DFT results

With WC, we obtain for hexagonal HfVN₂ (hafnium vanadium nitride) in P-6m2 a DOS within ~0.2 eV of EF of 0.436 states/eV per atom and a mean Fermi velocity ⟨vF⟩ of 3.324 10⁵ m/s.
With vdW-DF, we obtain for cubic intermetallic Be₄ReGa in F-43m (+3% [111] uniaxial strain) a DOS within ~0.2 eV of EF of 0.509 states/eV per atom.
Calculations on 1T-NiTe2 in P-3m1 (-1% uniaxial strain along [0001]) with DFT-LDA yield a DOS within ~0.2 eV of EF of 0.511 states/eV per atom, a mean Fermi velocity ⟨vF⟩ of 6.167 10⁵ m/s, an energy relative to the unstrained structure of 0.672 meV per atom and a σ_uniaxial (tensile > 0) of -0.809 GPa.
With optB86b-vdW, we obtain for tetragonal intermetallic TiNi₂AuZn₂ in P4mm ((100) in-plane biaxial strain of -2.4%) a DOS within ~0.2 eV of EF of 0.708 states/eV per atom.
Calculations on cubic Cs₂CuInCl₆ (cesium copper indium chloride) in Fm-3m with GGA-PBEsol (remark: doubtful) yield a DOS within ~0.2 eV of EF of 0.096 states/eV per atom.
Calculations on orthorhombic Ta₃WHfC₅ (tantalum tungsten hafnium carbide) in Imm2 with GGA-PBE yield a DOS within ~0.2 eV of EF of 0.329 states/eV per atom.
Calculations on orthorhombic intermetallic FeNi₂ in Cmmm with AM05 yield a DOS within ~0.2 eV of EF of 0.812 states/eV per atom, a spin polarization ratio near the Fermi energy of -62.55 % and a maximum spin magnetic moment on a single atom of 2.616 μ_B.
Calculations on orthorhombic intermetallic WAl₂ in Cmmm (at the lattice parameters of TiAl₂) with GGA-PBEsol yield a DOS within ~0.2 eV of EF of 0.720 states/eV per atom.